| Formula | Space group | Case | Theory | Volume [A^3/atom] |
|---|---|---|---|---|
| Bi2SbSe3 | No. 156 | under biaxial strain of +2% in the (0001) plane | LDA | 28.1 |
| SnGe3 | No. 186 | under biaxial strain of -1% in the (0001) plane | GFN1-xTB (tight binding) | 25.9 |